Compound & Symmetry & System & Method & Remark & Result \\
\hline
hexagonal gallium(III) nitride & - & Nᵢ-Mn_Ga complex, ground-state configuration in each charge state & HSE06 & not checked against measurements & relaxation volume for q = +1, EF at the VBM 10.7 Å³; charge-state +1 relaxation volume, Fermi level pinned to the conduction band edge 16.8 Å³; change in formation energy per unit tensile biaxial strain in the (001) plane for charge state +1 with the Fermi level at the valence band maximum -301 meV/%; dE_f/dε for uniaxial stress ∥ [100] (ε > 0 in tension, q = +1, EF = E_VBM, min. over orientations) -135 meV/%; upper limit over orientations of the formation energy vs. tensile strain slope, uniaxial stress along [100], charge +1, Fermi energy at the valence band edge -68 meV/% \\
amorphous HfSiO4 & - & reaction Si-O + HBr → Si-Br + H-O of one molecule with one Si-O bond, at one 1.61 Å bond picked for a low transition state, with the attacked Si bonded to 4 O, and the leaving O to 1 Si and 1 Hf at an angle of 109° to the bond & r2SCAN+rVV10 & a learned potential made the glass; other bonds change too; the attacked bond doesn't fully break & ZPE(products) − ZPE(free reactant molecule) − ZPE(empty glass) 0.14 eV \\
substitutional Co on the Ni site at the Σ7(321)[1̄11] symmetric tilt grain boundary in CsCl-type NiAl & - & with 1.09 solute atoms per square nanometre & PBEsol + Landauer transport & the same calculation in r2SCAN missed its lab check on pure metals' clean boundaries; what a magnetic solute adds depends strongly on the functional; the functionals differ on the solute's moment; may not be converged; its magnetic state is unsure & spin-up RA product 1.55 fΩ m²; spin-down areal resistance 1.55 fΩ m² \\
amorphous In-Ga oxide (In:Ga = 1:1) & - & In atom (bonded to 5 O; to 6 O without the defect; 2.27 Å from the defect) at an O vacancy (charge +2; the missing O was bonded to 2 In and 1 Ga; nearest metals In at 1.9 Å, In at 2.3 Å, Ga at 2.6 Å, Ga at 3.1 Å and In at 3.2 Å) & r2SCAN & not checked against measurements; a learned potential made the glass; without the cell's charged background, about 0.2 eV higher per unit of positive charge; with the core hole its sign may differ & initial-state In 1s core-level shift (CLS) from the mean In binding energy in the defect-free film 0.59 eV; initial-state indium 1s core-electron binding energy minus that of the same atom without the defect 0.29 eV \\
gas-phase addition Mo((CH3)3CN)2(N(CH3)2)2 + HCl → Mo((CH3)3CNH)((CH3)3CN)(N(CH3)2)2Cl & - & - & ωB97X-D3(BJ) & - & Hirshfeld charge of the molybdenum atom in the product 0.79 e \\
a-In-Zn-O (cation ratio In:Zn = 2:1) & - & O atom (bonded to 4 In at 2.08 to 2.28 Å), defect-free, melt-quenched sample 3 & r2SCAN with semicore states & such values missed their lab check; a learned potential made the glass & oxygen-17 quadrupolar coupling C_Q -1.59 MHz \\
4H-SiC & P63mc & C on Si's site next to F on C's site, on the hexagonal site of Si and the quasi-cubic site of C, net spin 0 μB at charge +1 and 1 μB at charge 0 & r2SCAN & may be a broken-symmetry spin state; such values missed their lab check & lattice relaxation energy in charge state +1, starting from the relaxed structure of charge state 0 0.64 eV; lattice relaxation energy in charge state 0, starting from the relaxed structure of charge state +1 0.69 eV \\
reaction Ru(CH3)Cp(CO)2* → Ru(CH3)Cp(CO)* + CO* on Ru(0001) precovered with 7.5 NH per nm² & - & slab cell with a surface area of 1.59 nm² & optB88-vdW//rev-vdW-DF2 & the same calculation in rev-vdW-DF2 missed its lab check on clean surfaces' barriers; the layer has a lower arrangement that the search missed & energy barrier for the surface reaction from the adsorbed initial state 0.13 eV; TS energy vs. gas-phase reactant -1.89 eV; TS energy shift, covered minus clean surface, gas-referenced 0.69 eV \\
dissociation of adsorbed CoH(PF₃)₄ into adsorbed CoH(PF₃)₃ and PF₃ on the Co/Si-terminated CoSi(100) surface bearing 5.1 CH₃ per nm² & - & slab cell with a surface area of 1.56 nm² & optB88-vdW//rev-vdW-DF2 & the same calculation in rev-vdW-DF2 missed its lab check on clean surfaces' barriers; only an estimate, as no saddle converged & TS energy vs. gas-phase reactant 0.33 eV \\
In on Si's site near the interface of Si4O5N2 on Si(001) & - & 3.4 Å into the Si from interface 1 & HISS & one site in one model; shallow levels aren't counted & energetically favored charge state with EF at the VBM of silicon 0.00 e; equilibrium charge state at EF = EC in Si -1 e \\
HCl-adsorbed Cu₂O(111) (surface density 0.8 HCl nm⁻², no preadsorbed species) & - & 1.24 nm² slab cell & HSE06//r2SCAN+rVV10 & a rebuilt layer, which a real surface needn't reach & E_VBM − E_vac for the upper half of the slab -5.54 eV; local LUMO energy in the slab's upper half (vacuum level as zero) -5.07 eV \\
gas-phase reaction Al(CH3CH(CH3)O)(CH3)2 + Si(NH2)(OSiH3)3 → Al(NHSi(OSiH3)3)(CH3)2 + CH3CH(CH3)OH & - & second reactant: a molecular model of an amino group on oxide; surface modeled: silicon oxynitride & collision-limit rate theory on ωB97M-V//ωB97X-D3(BJ) & not checked against measurements; no saddle was found, and the real rate may be far lower; the pair has a much lower bound form, so the molecule may stay on the site instead; the new group bends back onto the metal, which a surface may not allow; the path was sought to a higher form of the product, so it may be slower & upper limit to log₁₀ k at 100 °C (high-pressure limit, k in cm³ molecule⁻¹ s⁻¹) -13.7; upper limit to log₁₀ k at 200 °C (high-pressure limit, k in cm³ molecule⁻¹ s⁻¹) -13.1; upper limit to log₁₀ k at 300 °C (high-pressure limit, k in cm³ molecule⁻¹ s⁻¹) -12.7; upper limit to log₁₀ k at 400 °C (high-pressure limit, k in cm³ molecule⁻¹ s⁻¹) -12.4 \\